When the cubic Pd-Al compound PdAl(100) surface (P213) (outer planes as cut: AlPd/AlPd/Pd/Al at depths of 0.0/1.0/2.4/2.5 Å) is calculated with r2SCAN+rVV10//rev-vdW-DF2 (remark: not checked against measurements), the work function is 4.43 eV. We ran B2GP-PLYP-D3(BJ)//ωB97X-D3(BJ) on gaseous Si(nBu)Cl3 (name: butyltrichlorosilane) (remark: not checked against measurements) and found that its IP_vert is 10.71 eV, its adiabatic ionization energy is 9.86 eV and its vertical detachment energy of the anion is 2.46 eV. We ran PBEsol on interstitial carbon at the coincidence boundary between the (110) face of tetragonal WSi2 and the Ti-terminated TiN(111) surface (one impurity atom per 0.71 nm², near-coincidence match of 4:9 surface cells, in-plane rotation 0.2°, misfit accommodated by straining TiN 1.2% and 0.4%) (remark: the same calculation in r2SCAN missed its lab check; an idealized interface, with no sites tried inside the TiN; the conductor would break within itself first) and found that its Rice-Wang change in work of separation per solute atom, solute on the WSi2 fracture surface (negative if embrittling) is -0.66 eV. When a Pca2_1 ZrO2 (101) slab in vacuum (12 cation layers) (polarized along c, with F⁻ adsorbates on the positive surface and fluorine substituted for oxygen on the negative, each at a coverage of 1 per 37 Å²) is calculated with r2SCAN+rVV10 (remark: not checked against measurements), the mean metal–ligand bond distance ⟨d⟩ in metal layer 1 numbered from the positive polar face is 2.074 Å, the mean metal–ligand bond distance ⟨d⟩ in metal layer 2 numbered from the positive polar face is 2.169 Å, the mean metal–ligand bond distance ⟨d⟩ in metal layer 3 numbered from the positive polar face is 2.160 Å, the mean metal–ligand bond distance ⟨d⟩ in metal layer 4 numbered from the positive polar face is 2.151 Å, the mean metal–ligand bond distance ⟨d⟩ in metal layer 5 numbered from the positive polar face is 2.150 Å and the mean metal–ligand bond distance ⟨d⟩ in metal layer 6 numbered from the positive polar face is 2.148 Å. We ran LAK + Boltzmann transport with a constant mean free path on Pb2Bi2Te5 (P-3m1) (r2SCAN structure) (remark: the same calculation in r2SCAN missed its lab check; without dispersion, so weakly bound layers or chains may lie too far apart; its Fermi surface is small, so slight doping could change this greatly; it has a gap, or nearly one, in some functional, so may be no metal; so anisotropic that a polycrystal's value can lie far from the mean) and found that its ordinary RH (B ∥ a, B → 0, 295 K) is 433 ×10⁻¹⁰ m³/C, its low-field ordinary Hall coefficient RH at 295 K for B ∥ c is -46.9 ×10⁻¹⁰ m³/C and its low-field ordinary Hall constant at 295 K, averaged over field directions (positive if hole-like) is 273 ×10⁻¹⁰ m³/C. We ran r2SCAN on r2SCAN+rVV10 geometries on a C atom (in C2F3O2, which has no bond to the surface; bonded to 2 O and C) of reacted CF3COOH (split into C2F3O2 (with no bond to the surface) and H (on N)) on (0001) surface of β-Si3N4 with NH2 and NH coverages of 6.0 and 6.0 nm⁻² (adsorbed at an areal density of 0.67/nm²) (remark: other products may be lower; less sure, as electrons probably drifted into a level that the hole pulls down) and found that its final-state Bader charge of C, including the core-hole charge is 0.62 e and its adsorbate's uptake of Bader electrons in response to core ionisation (overstates the charge transfer) is 0.14. When hydrogen interstitial (H_i) in a-InGaZnO4 quenched at a rate of 270 K/ps (sample #7, 168 atoms) is calculated with HSE06 (remark: a learned potential made the glass; the activation energy is too high, to judge by measurements), the long-range migration barrier from the lowest-energy site, charge state +1 is 1.40 eV. We ran a mean-field microkinetic model on RPBE//rev-vdW-DF2 (worse than guessing on published processes) on thermal atomic layer deposition of NiSi on the Ni/Si-terminated (111) surface of NiSi by sequential exposure to Ni(tmeda)Cl2 and SiH3N(CH3)2 (doses: 10 Pa for 2 s then 100 Pa for 10 s, with 5 s purges, tmeda: tetramethylethylenediamine) (remark: this model missed its lab check; growth from the precursor alone may be false; the model has no sink for the precursor's carbon, so any that stays limits growth; some by-products' volatility is assumed; the precursor may be bound too weakly, as this method favours another spin; self-limited growth, off the film's composition) and found that its net growth per cycle of nickel at a deposition temperature of 200 °C is 0.52 atoms/nm² and its net growth per cycle of silicon at a deposition temperature of 200 °C is 0.27 atoms/nm². When a Sn atom (in C2H6NSn; bonded to N, and to Si of the surface) of reacted Sn(NMe2)4 (split into C2H6NSn (on Si and Ti), 2 × C2H6N (on Ti) and C2H6N (on Si)) on clean C54 TiSi2(001) surface (adsorbed at an areal density of 0.64/nm²) is calculated with r2SCAN ΔSCF on r2SCAN+rVV10 geometries (remark: not checked against measurements; the thin slab distorts; the surface is metastable, as it has a lower form; other products may be lower), the core-level Sn 3d5/2 binding-energy shift (relative to Sn bonded to 4 N in gaseous Sn(NMe2)4, after adding the adsorbate-free surface's work function) is -2.22 eV, the initial-state part of the Sn 3d5/2 shift (relative to Sn bonded to 4 N in gaseous Sn(NMe2)4, after adding the adsorbate-free surface's work function) is 0.10 eV and the final-state (screening) part of the Sn 3d5/2 shift (relative to Sn bonded to 4 N in gaseous Sn(NMe2)4, after adding the adsorbate-free surface's work function) is -2.32 eV. When TiO2:Al (rutile, 2 Al_Ti + 1 V_O in 16 f.u.) (min-energy config. found, (101) film, 50% of full strain to RuO2 lattice, SG P1, ideal rutile axes) is calculated with LDA (remark: not checked against measurements; the rutile cell can't hold a distortion that may lower it; for one orientation of the dopants; the cell is polar, so this may be a frozen ferroelectric's response; undoped rutile TiO2 comes out much too soft; includes local shifts around the defects), the point-charge polarization with formal ionic charges is 7.8 μC cm⁻². We ran CCSD(T) with measured sublimation enthalpies and rev-vdW-DF2's formation energy of the solid on the reaction 7 AlH3(N(CH3)3)(g) + TiCl4(g) → Al3Ti(s) + 4 AlH2Cl(g) + 7 N(CH3)3(g) + 13/2 H2(g) and found that its enthalpy of reaction at 298 K is 2.42 eV. We ran PBE0-D3(BJ)//ωB97X-D3(BJ) on gaseous GaCl2(NH2) (name: amidodichlorogallium) and found that its IP_vert is 10.22 eV. We ran r2SCAN+rVV10 on the reaction BH3 → BH2* + H* (dissociative adsorption) on Ru(0001) clean surface (surface cell area 1.01 nm²) and found that its d(B–H) at the TS (bond cleaved) is 2.14 Å and its lower limit of the transition-state imaginary frequency is 348 1/cm. We ran optB88-vdW//rev-vdW-DF2 on the reaction Ir(MeCp)(chd)* → Ir(cyclo[C(CH2)CHCHCHCH])(chd)* + H* on Ir(111) precovered with 1.2 (MeCp) per nm² (1.61 nm² cell, chd: 1,3-cyclohexadiene) (remark: the same calculation in rev-vdW-DF2 missed its lab check on clean surfaces' barriers; any barrier to entering the layer is left out) and found that its saddle-point energy with respect to the gaseous reactant is -0.20 eV. We ran scalar-relativistic r2SCAN on an isolated B⁰–Xe⁰ atom pair (lowest state found, E(AB) − E(A) − E(B)) (remark: not checked against measurements) and found that its V(r = 1.6 Å) is 6.451 eV, its V(r = 1.8 Å) is 3.157 eV, its V(r = 2 Å) is 1.504 eV, its V(r = 2.2 Å) is 0.695 eV, its V(r = 2.4 Å) is 0.292 eV and its V(r = 2.6 Å) is 0.096 eV. When a Ga atom (bonded to 4 O; 3.97 Å from the defect) at interstitial H (charge -1; as a hydroxyl; nearest metals Ga at 2.4 Å, Ga at 2.5 Å, In at 2.6 Å, Ga at 2.7 Å and In at 2.9 Å) in amorphous In-Ga-Zn oxide (In:Ga:Zn = 1:4:1) is calculated with HSE06 on r2SCAN geometries (remark: such values missed their lab check; a learned potential made the glass; metals trap two of the electrons, and in HSE06 such forms are almost never as stable as charge +1; includes a lasting rearrangement of the glass), the quadrupole interaction constant C_Q of the ⁷¹Ga nucleus is 16.7 MHz.